{"formula": "ruthenium thermal ALD on the Ru(0001) surface by alternating Ru(PF3)5 and O3 pulses", "case": "doses: 10 Pa for 2 s then 100 Pa for 10 s, with 5 s purges", "xc": "a mean-field microkinetic model on optB88-vdW//rev-vdW-DF2 (worse than guessing on published processes)", "remark": "this model missed its lab check", "onset temperature of the ALD window in a scan from 50 to 400 °C [°C]": 350}